Calculated properties

When ScB₂C₂ [Pbam, orthorhombic] is calculated with r²SCAN, the centroid of the Sc-projected phonon DOS is 243 cm^-1, the centroid of the B-projected phonon DOS is 742 cm^-1 and the centroid of the C-projected phonon DOS is 725 cm^-1.
We ran r2SCAN with spin–orbit coupling on valence-band holes in Al₂SbP [P4̄m2, tetragonal] (remark: The undoped crystal's own electrons and holes change the coefficient by 10 μV/K or more up to 10¹⁸ per cm³ at 900 K, and the second set's often at heavier doping and lower temperature too. Those values hang on the gap, and on giving electrons and holes the same relaxation time. r2SCAN usually makes a gap too narrow. HSE06 gives these bands a gap of 1.05 eV) and found that its thermoelectric power at 600 K and a carrier density of 1e+18 cm⁻³ is 524 uV/K, its thermoelectric power at 600 K and a carrier density of 1e+19 cm⁻³ is 336 uV/K, its thermoelectric power at 600 K and a carrier density of 1e+20 cm⁻³ is 190 uV/K and its thermoelectric power at 600 K and a carrier density of 1e+21 cm⁻³ is 103 uV/K.
We ran r²SCAN on SrGa₂P₄O₁₄ [P1̄, triclinic] (at 600 K) and found that its lattice contribution to the thermal conductivity parallel to a is 1.9 W/(m K), its lattice thermal conductivity κl in the b direction is 2.0 W/(m K) and its lattice thermal conductivity along the c axis is 1.6 W/(m K).
We ran r²SCAN on Ga₈SbAs₇ [F4̄3m, cubic] and found that its position of the strongest infrared absorption band is 260 cm^-1, its IR intensity of the most intense mode is 2620 km/mol, its sum of infrared (IR) band intensities is 2854 km/mol and its maximum polar-mode LO frequency ωLO is 278 cm^-1.